Computed values

When AlN:B (4.17 cat%), layered hexagonal structure with the layers fixed flat (Al$_{46}$B$_2$N$_{48}$ SQS supercell, one configuration, coherent with wurtzite (0001) at +1% biaxial strain) is calculated with r²SCAN+rVV10 (remark: not checked against measurements), the total energy difference with respect to the wurtzite-phase film is 358.2 meV per formula unit.
We ran HSE06 on r²SCAN+rVV10 geometries on AlN:Sc (41.7 cat%), layered hexagonal structure with the layers fixed flat (Al$_{28}$Sc$_{20}$N$_{48}$ SQS supercell, one configuration, coherent with wurtzite (0001) at 0% biaxial strain) (remark: not checked against measurements) and found that its total energy difference with respect to the wurtzite-phase film is 169.1 meV per formula unit.
We ran r2SCAN meta-GGA on AlN:Sc (8.33 cat%), layered hexagonal structure with the layers fixed flat (Al$_{44}$Sc$_4$N$_{48}$ SQS supercell, one configuration, coherent with wurtzite (0001) at +3% biaxial strain) (remark: not checked against measurements) and found that its total energy difference with respect to the wurtzite-phase film is 177.8 meV per formula unit.
We ran HSE06 on r²SCAN+rVV10 geometries on layered hexagonal (held flat) AlN with La on 16.7% of the cation sites (clamped to the wurtzite phase's (0001) plane at 0% biaxial strain, one quasi-random Al40La8N48 cell) (remark: not checked against measurements) and found that its total energy difference with respect to the wurtzite-phase film is 431.6 meV per formula unit.
When Al$_{0.75}$Sc$_{0.25}$N:B (8.33 cat%), layered hexagonal structure with the layers fixed flat (Al$_{32}$Sc$_{12}$B$_4$N$_{48}$ SQS supercell, one configuration, coherent with wurtzite (0001) at +1% biaxial strain) is calculated with HSE06 on r²SCAN+rVV10 geometries (remark: not checked against measurements), the total energy difference with respect to the wurtzite-phase film is 173.9 meV per formula unit.
When layered hexagonal (held flat) GaN with Y on 8.33% of the cation sites (clamped to the wurtzite phase's (0001) plane at 0% biaxial strain, one quasi-random Ga44Y4N48 cell) is calculated with r2SCAN meta-GGA (remark: not checked against measurements), the total energy difference with respect to the wurtzite-phase film is 499.1 meV per formula unit.
We ran DFT-LDA on Al$_{0.75}$Sc$_{0.25}$N:La (8.33 cat%), layered hexagonal structure with the layers fixed flat (Al$_{32}$Sc$_{12}$La$_4$N$_{48}$ SQS supercell, one configuration, coherent with wurtzite (0001) at +2% biaxial strain) (remark: not checked against measurements) and found that its total energy difference with respect to the wurtzite-phase film is 184.2 meV per formula unit.
We ran DFT-LDA on ZnO with the flat-layer hexagonal structure, held unbuckled (pinned to the wurtzite polymorph's (0001) surface mesh, biaxial in-plane strain of -3%) (remark: not checked against measurements) and found that its total energy difference with respect to the wurtzite-phase film is 490.4 meV per formula unit.
We ran r²SCAN+rVV10 on AlN:Y (16.7 cat%), layered hexagonal structure with the layers fixed flat (Al$_{40}$Y$_8$N$_{48}$ SQS supercell, one configuration, coherent with wurtzite (0001) at -3% biaxial strain) (remark: not checked against measurements) and found that its total energy difference with respect to the wurtzite-phase film is 565.6 meV per formula unit.
We ran DFT-LDA on (Zn, Si) co-doped layered hexagonal AlN with 8.33% Zn and 8.33% Si on the cation sites, layers held flat (Al$_{40}$Zn$_4$Si$_4$N$_{48}$ SQS supercell, one configuration, coherent with wurtzite (0001) at 0% biaxial strain) (remark: not checked against measurements) and found that its total energy difference with respect to the wurtzite-phase film is 424.8 meV per formula unit.
When GaN:Y (16.7 cat%), layered hexagonal structure with the layers fixed flat (Ga$_{40}$Y$_8$N$_{48}$ SQS supercell, one configuration, coherent with wurtzite (0001) at +1% biaxial strain) is calculated with DFT (PBEsol) (remark: not checked against measurements), the total energy difference with respect to the wurtzite-phase film is 377.2 meV per formula unit.
When layered hexagonal (held flat) AlN with In on 16.7% of the cation sites (clamped to the wurtzite phase's (0001) plane at +2% biaxial strain, one quasi-random Al40In8N48 cell) is calculated with DFT (PBEsol) (remark: not checked against measurements), the total energy difference with respect to the wurtzite-phase film is 336.0 meV per formula unit.
When ZnO:Mg (33.3 cat%), layered hexagonal structure with the layers fixed flat (Zn$_{32}$Mg$_{16}$O$_{48}$ SQS supercell, one configuration, coherent with wurtzite (0001) at +2% biaxial strain) is calculated with DFT (PBEsol) (remark: not checked against measurements), the total energy difference with respect to the wurtzite-phase film is 103.9 meV per formula unit.
When AlN:Lu (8.33 cat%), layered hexagonal structure with the layers fixed flat (Al$_{44}$Lu$_4$N$_{48}$ SQS supercell, one configuration, coherent with wurtzite (0001) at +2% biaxial strain) is calculated with DFT (PBEsol) (remark: not checked against measurements), the total energy difference with respect to the wurtzite-phase film is 224.1 meV per formula unit.
When GaN with the flat-layer hexagonal structure, held unbuckled (pinned to the wurtzite polymorph's (0001) surface mesh, biaxial in-plane strain of +2%) is calculated with HSE06 on r²SCAN+rVV10 geometries (remark: not checked against measurements), the total energy difference with respect to the wurtzite-phase film is 491.5 meV per formula unit.
When layered hexagonal (held flat) GaN with Gd on 8.33% of the cation sites (clamped to the wurtzite phase's (0001) plane at -2% biaxial strain, one quasi-random Ga44Gd4N48 cell) is calculated with DFT-LDA (remark: not checked against measurements), the total energy difference with respect to the wurtzite-phase film is 593.1 meV per formula unit.